Computed values

Formula; Space group; System; Method; Remark; Result
NiAl film grown by thermal ALD from successive Ni(CH₂CHCH₂)₂, Al(CH₃)₃ and H₂ exposures, in that order, on Al-terminated NiAl(100); -; doses: 10 Pa for 2 s then 100 Pa for 10 s then 100 Pa for 10 s, with 5 s purges; a mean-field microkinetic model on rev-vdW-DF2 (worse than guessing on published processes); "this model missed its lab check; growth from the precursor alone may be false; the model has no sink for the precursor's carbon, so any that stays limits growth; no growth of NiAl, with solid C favoured; that may be false, as this functional puts deposition too far uphill; not yet steady"; "net Al deposition per ALD cycle at 200 °C 0.013 atoms/nm²; net Ni deposition per ALD cycle at 200 °C 0.013 atoms/nm²"
amorphous SiO2 with 4.1 OH per nm²; -; "band of the Si-O stretch of OH bonded to Si (the higher in wavenumber of 2 such; 2 modes per cell) at the reacting site after the step O-H* + SiMe3(NMe2) → O-SiMe2(NMe2)* + CH4, 1.5 nm² cell"; DFT (PBEsol); "not checked against measurements; one small patch, and a learned potential made the glass; the product may have lower forms; rough, from few k-points"; total in-plane IR intensity per cell (both components added) 290 km/mol
one Zr adatom at the A step of Pt(111), the step with a square microfacet; -; -; transition-state theory on r2SCAN+rVV10 with PBEsol's prefactor; "this method missed its lab check on barriers; the adatom is metastable, as it's lower once it enters or rearranges the surface; the slab's magnetism may be an artefact; the prefactor is assumed, and may be tenfold off; only a scale, as the barrier is under 3 kT"; "per-path rate constant for interlayer exchange down the step at 25 °C 5e+11 s⁻¹; per-path rate constant for interlayer exchange down the step at 100 °C 7.1e+11 s⁻¹; per-path rate constant for interlayer exchange down the step at 250 °C 1.1e+12 s⁻¹; per-path rate constant for interlayer exchange down the step at 400 °C 1.3e+12 s⁻¹"
TiSi2; Cmcm; He migration by the interstitial mechanism, in the slowest direction, along [010]; PBEsol + harmonic transition-state theory on rescaled r2SCAN geometries and vibrations; "not checked against measurements; the barrier within one plane is at rougher settings; most of the impurity would be trapped at vacancies, so a measured diffusivity would be lower; reaching this path from the most stable site may cost more"; "log10 diffusivity (m²/s, T = 100 °C) -26.4; log10 diffusivity (m²/s, T = 400 °C) -16.7; log10 diffusivity (m²/s, T = 800 °C) -12.1; Arrhenius activation energy Ea of diffusion at 400 °C 1.63 eV; log₁₀[D₀/(m² s⁻¹)] at 400 °C -4.5"
A-La₂O₃; -; Al(La)-Zr(La), charge 0, spin 1/2, about Cs symmetry, nucleus: La with 7 O at 2.39 to 2.74 Å, 3.54 Å from the atom with the most spin, mean of 2 alike; DD-PBE0 on HSE06 geometries; "hardly checked against measurements for such a metal; this charge is never the stable one; the isotropic part lacks core polarization"; "¹³⁹La isotropic hyperfine coupling constant -0.08 MHz; ¹³⁹La dipolar hyperfine term A_dip (A∥ = A_iso + 2A_dip) 3.82 MHz"
clean (110) surface of W; -; "reaction NMe2* + H* → HNMe2 (ligand's removal by adsorbed hydrogen; following HNMe2 → NMe2* + H*), lateral cell area of 1.13 nm²"; rev-vdW-DF2//r2SCAN+rVV10; "not checked against measurements; its electronic state is in doubt"; reverse activation energy from the adsorbed products 0.81 eV
gaseous IrCp(chd); -; name: (1,3-cyclohexadiene)(cyclopentadienyl)iridium; G0W0@ωB97X-D3(BJ)//ωB97X-D3(BJ); not checked against measurements; "binding energy of occupied level 19, counted from the highest, with levels of like energy grouped 19.6 eV; binding energy of occupied level 20, counted from the highest, with levels of like energy grouped 22.7 eV; binding energy of occupied level 21, counted from the highest, with levels of like energy grouped 23.5 eV; binding energy of occupied level 22, counted from the highest, with levels of like energy grouped 25.9 eV; binding energy of occupied level 23, counted from the highest, with levels of like energy grouped 27.2 eV"
theta-Al₂O₃; -; Hf(Al)-Hᵢ, charge -1, Cs symmetry, local vibrational mode: the 3rd highest of 3; RPBE at r2SCAN's lattice; -; harmonic frequency calculated in the 100-atom host supercell with one k-point 1308 cm-1
amorphous Ga-Zn oxide (Ga:Zn = 1:5); -; "Zn atom (bonded to 4 O; 3.78 Å from the defect) at interstitial H (charge +1; as a hydroxyl; nearest metals Zn at 2.3 Å, Zn at 2.4 Å, Zn at 2.4 Å, Ga at 2.6 Å and Zn at 3.1 Å)"; r2SCAN meta-GGA; "not checked against measurements; a learned potential made the glass; includes a lasting rearrangement of the glass; without the cell's charged background, about 0.2 eV higher per unit of positive charge; with the core hole its sign may differ"; "ΔEB(Zn 1s, initial state) with respect to the pristine-film Zn average -0.18 eV; Zn 1s BE shift (initial state only, same atom, defective minus pristine) 0.02 eV"
bare Si₀.₅Ge₀.₅(100) in the p(2×2) buckled-dimer reconstruction; -; Hf atom (bonded to 3 N and 5 C, and to Ge of the surface) of intact adsorbed HfCp(NMe2)3, 0.82 nm⁻² coverage; HSE06 ΔSCF on r2SCAN+rVV10 geometries; "its lab check passed, but had no case like this; one random arrangement of the alloy; partly dissociated, with a bond stretched by over 18%; its calibration, in a metal, may not carry over; at best metastable, as a reacted form is lower; less sure for a transition metal in a compound"; Hf 4f7/2 binding energy (referenced to the vacuum level of the adsorbate-free surface, calibrated to one measured line) 20.71 eV
reaction Ir(EtCp)(chd)(g) + 39/4 O2(g) → Ir(s) + C6H6(g) + 7 CO2(g) + 11/2 H2O(g); -; chd: 1,3-cyclohexadiene; rev-vdW-DF2; this method missed its lab check, putting depositions too far uphill; "electronic contribution to the reaction energy -41.24 eV; reaction free energy at 200 °C with each gas at 1 bar -42.82 eV; reaction free energy at 300 °C with each gas at 1 bar -43.19 eV; reaction free energy at 400 °C with each gas at 1 bar -43.56 eV"
hydroxylated anatase TiO₂(001) with 4.7×10¹⁴ cm⁻² terminal OH groups; -; reaction O-H* + Ti(OtBu)4 → O-Ti(OtBu)3* + tBuOH (first ligand exchange), lateral cell area of 1.28 nm²; HSE06-D3(BJ)//r2SCAN+rVV10; "not checked against measurements; crowded by its periodic images"; E_ads before reaction (negative = bound) -1.50 eV
a-InGaZnO (In:Ga:Zn = 2:1:2); -; "Zn atom (bonded to 4 O; 3.48 Å from the defect) at an O vacancy (charge +2; the missing O was bonded to 3 In; nearest metals In at 2.3 Å, In at 2.4 Å, In at 2.5 Å, Zn at 3.2 Å and In at 3.4 Å)"; r2SCAN meta-GGA; "such values missed their lab check; a learned potential made the glass; includes a lasting rearrangement of the glass"; "⁶⁷Zn quadrupolar coupling constant C_Q -18.7 MHz; EFG asymmetry parameter η 0.36"
β-Si3N4(0001) with 6.0 NH2 and 6.0 NH per nm²; -; "etch step (*N)ZrF3 + HCl(g) → *NH + ZrClF3(g) (HCl breaking the last Zr-N back bond; once the site has reacted with 2 HF; Zr in place of the reacting Si atom; the site also has a dative bond to *NH2), 1.50 nm² cell"; r2SCAN+rVV10; -; length of the new nitrogen–hydrogen bond in the reaction product 1.01 Å
amorphous In-Zn-O with In:Zn = 2:1; -; "O atom (bonded to 1 In and 3 Zn; 3.41 Å from the defect) at interstitial H (charge -1; as H on metal; nearest metals Zn at 1.7 Å, In at 1.9 Å, In at 2.7 Å, In at 3.1 Å and In at 3.2 Å)"; r2SCAN meta-GGA; "such values missed their lab check; a learned potential made the glass; usually not the lowest form at this charge"; "¹⁷O C_Q 1.93 MHz; EFG asymmetry parameter η 0.85"
Ba₂ZrO₄ (Ruddlesden-Popper); -; film with 0% equibiaxial strain in the (001) plane, P42/ncm symmetry, Ruddlesden-Popper prototype cell axes, a ≤ b; DFT-LDA; "the same calculation in r2SCAN+rVV10 missed its lab check; functionals give different space groups; r2SCAN+rVV10 missed a lab check of how strain shifts anatase's soft mode"; "fractional soft-mode contribution to ε_ion along a 0.57; relative weight of the soft mode in the phonon part of the permittivity (E ∥ b) 0.57"
3C-SiC; F4̄3m, cubic; Au(Si), lowest-energy structure taken separately for each charge; HSE06 hybrid DFT; "the spin is unsure; not checked against measurements"; "formation energy change ΔE_form of the defect in charge state 0 for a -1.5% hydrostatic change in cell volume 189 meV; formation energy change ΔE_form of the defect in charge state 0 for a +1.5% hydrostatic change in cell volume -184 meV; change in defect formation energy at -2% biaxial strain in the (001) plane, most favorable orientation, charge state 0 322 meV; change in defect formation energy at +2% biaxial strain in the (001) plane, most favorable orientation, charge state 0 -336 meV; ΔE_form (-1% strain, uniaxial stress ∥ [110], q = 0, most stable orientation) 85 meV; ΔE_form (+1% strain, uniaxial stress ∥ [110], q = 0, most stable orientation) -89 meV"
amorphous In-Ga oxide (In:Ga = 1:2); -; "O atom (bonded to 2 In and 1 Ga; 2.92 Å from the defect) at an O vacancy (charge +2; the missing O was bonded to 2 In and 1 Ga; nearest metals In at 2.2 Å, In at 2.3 Å, Ga at 2.8 Å, Ga at 3.3 Å and Ga at 3.5 Å)"; r2SCAN meta-GGA; "such values missed their lab check; a learned potential made the glass; includes a lasting rearrangement of the glass"; "¹⁷O C_Q 6.10 MHz; EFG asymmetry parameter η 0.56"
Si₄O₅N₂/Si(001); -; "O atom (bonded to 2 Si at 1.62 to 1.65 Å with an angle of 168°; 4.4 Å from the defect's centre; 0.5 Å into the amorphous Si4O5N2 from the interface) at an O vacancy with added H (charge 0; spin moment 1 μB; 0.3 Å into the amorphous Si4O5N2 from the interface) in a stack"; PBEsol ΔSCF on HSE06 geometries; "atoms' shifts narrowly missed their lab check; one small model of the interface; the mean of any spin-split line"; core-level shift (CLS) of O 1s from its mean binding energy inside the pristine (defect-free) amorphous Si₄O₅N₂ -0.80 eV
surface reaction CH₃I_ads → CH₃_ads + I_ads on tetragonal MoSi₂(110) terminated by both Mo and Si atoms; -; -; r2SCAN+rVV10//rev-vdW-DF2; not checked against measurements; energy change of the surface reaction, each species adsorbed on its own -1.03 eV
silyl-transfer reaction WO₂Cl₂ + SiH₂Cl₂ → WO₂(SiHCl₂)Cl + HCl in the gas phase; -; -; transition-state theory with Eckart tunneling on PBE0-D3(BJ)//ωB97X-D3(BJ); not checked against measurements; "base-10 logarithm of the limiting high-pressure rate constant k∞ in cm³ molecule⁻¹ s⁻¹ at 100 °C -36.5; base-10 logarithm of the limiting high-pressure rate constant k∞ in cm³ molecule⁻¹ s⁻¹ at 200 °C -31.9; base-10 logarithm of the limiting high-pressure rate constant k∞ in cm³ molecule⁻¹ s⁻¹ at 300 °C -28.9; base-10 logarithm of the limiting high-pressure rate constant k∞ in cm³ molecule⁻¹ s⁻¹ at 400 °C -26.7"
orthorhombic Sb₂S₃; -; Se(S), 4c site, 3-fold coordinated by antimony, average site–Sb distance 2.75 Å; DD-RSH-CAM; this charge state isn't settled; "r_min(Se–S), charge state q = +2 2.24 Å; Se off-site displacement, q = +2 0.51 Å; r_min(Se–Sb), charge state q = -2 2.67 Å; Se off-site displacement, q = -2 0.08 Å; r_min(Se–Sb), charge state q = -3 2.62 Å; Se off-site displacement, q = -3 0.13 Å"
alpha-quartz GeO2; P3121; Ti on Ge's site, charge +1, spin 1/2, about C1 symmetry, nucleus: Ge with 4 O at 1.73 to 1.76 Å, 4.22 Å from the atom with the most spin; r2SCAN on HSE06 geometries; a lower, rearranged state exists; "nuclear quadrupole coupling constant CQ of ⁷³Ge -17.6 MHz; site spin magnetisation (Voronoi-cell integration) -0.001 electrons"
Zn adatom at a close-packed Ta(110) step; -; -; transition-state theory on RPBE with PBEsol's prefactor; "the same calculation in r2SCAN+rVV10 missed its lab check on barriers; the prefactor is assumed, and may be tenfold off"; "per-path rate constant for interlayer exchange down the step at 25 °C 0.00075 s⁻¹; per-path rate constant for interlayer exchange down the step at 100 °C 0.86 s⁻¹; per-path rate constant for interlayer exchange down the step at 250 °C 2700 s⁻¹; per-path rate constant for interlayer exchange down the step at 400 °C 230000 s⁻¹"
reaction HF + Ge(OH)₃(NHGeF₃) → GeF₄ + Ge(OH)₃(NH₂) in aqueous solution; -; purely implicit solvation in pure water, undissociated molecules at 1 M; PBE0-D3(BJ)/SMD//B3LYP-D4; "checked against only a few measurements; the continuum hydrates HF too weakly"; ΔrG(25 °C) 0.1 kJ/mol
amorphous In-Ga-O with In:Ga = 1:5; -; "Ga atom (bonded to 5 O; to 4 O without the defect; 3.50 Å from the defect) at interstitial H (charge -1; as H on metal; nearest metals Ga at 1.5 Å, In at 2.2 Å, Ga at 2.7 Å, Ga at 3.1 Å and Ga at 3.2 Å)"; r2SCAN meta-GGA; "such values missed their lab check; a learned potential made the glass; usually not the lowest form at this charge"; "⁷¹Ga quadrupolar coupling constant C_Q 18.0 MHz; EFG asymmetry parameter η 0.80"
gaseous Sc(OMe); -; name: methoxoscandium; G0W0@ωB97X-D3(BJ)//ωB97X-D3(BJ); not checked against measurements; binding energy of occupied level 7, counted from the highest, with levels of like energy grouped 39.4 eV
MnCl₂(101̄4); -; reaction Mn* + 2 Cl* + CNCH3(g) → Mn vacancy + MnCl2(CNCH3)(g) at a top Mn atom (originally bonded to 5 Cl), A = 1.58 nm² per surface cell; ωB97M-V//r2SCAN+rVV10; not checked against measurements; energy change of the overall reaction per etched atom 2.16 eV
diffusion of F toward the bulk at the Si/Ti-terminated Ti₅Si₃(0001) surface; -; F coverage 2.1 atoms/nm², from the most stable surface site to the most stable subsurface site up to 2.15 Å deep; BEEF-vdW + harmonic transition-state theory on rescaled rev-vdW-DF2 geometries and vibrations; "not checked against measurements; not fully relaxed"; "log₁₀(k/s⁻¹) at 200 °C -8.8; log₁₀(k/s⁻¹) at 300 °C -5.1; log₁₀(k/s⁻¹) at 400 °C -2.4"
HfZrO₄; Pc, monoclinic; Rh(Hf), spin state with total moment 1 μB for defect charge -2 and 0 μB for defect charge -3, metastable form of the defect at charge -3; HISS; "a lower electronic state was found; such values missed their lab check"; vertical photoionization energy for electron emission from charge state -3 2.41 eV
the reaction SiH3N(CH3)2* → N(CH3)2* + SiH3* on Si-terminated MnP-type RhSi(011) (axes b < a < c) precovered with 3.8 N(CH3)2 per nm²; -; 1.58 nm² cell; r2SCAN+rVV10//rev-vdW-DF2; "the same calculation in rev-vdW-DF2 missed its lab check on clean surfaces' barriers; the layer rearranges into a higher form than its reference, and a lower one may exist; only an estimate, as no saddle converged; it binds differently on the clean surface"; transition-state energy relative to that on the clean surface, both referenced to the gas phase 0.88 eV
a 4-atom Bi cluster on bare Si(100), with buckled dimers (p(2×2)); -; lowest form found, unreacted with the surface; rev-vdW-DF2; the same calculation in r2SCAN+rVV10 missed its lab check; "energy gain per atom on clustering of isolated adatoms (positive if clustering is favourable) 0.63 eV; energy cost of splitting off one atom as an isolated adatom 0.77 eV; binding energy per atom relative to free atoms (positive = bound) 3.38 eV; binding energy relative to separate adsorbed clusters of 2 and 2 atoms (positive if bound) -0.60 eV"